Computed values

According to PBEsol, the (010) FeGeOS surface (P212121, orthorhombic) (d_slab = 3.6 Å) has a surface energy per unit area of 0.4 J/m^2.

At the r²SCAN level, the (110) Fe6PtPdNi2 surface (P4mm, tetragonal) (d_slab = 5.6 Å) shows a surface energy per unit area of 2.2 J/m^2.

According to TM, the (10-10) BaIrRh2In4 surface (R-3m, rhombohedral) (d_slab = 6.5 Å) (remark: doubtful: it includes the strain energy of another functional's geometry) has a surface energy per unit area of 1.4 J/m^2.

According to MS-PBEl, the (11-20) LaAuAs surface (P3m1, trigonal) (d_slab = 11.0 Å) (remark: doubtful: it includes the strain energy of another functional's geometry) has a surface energy per unit area of 0.8 J/m^2.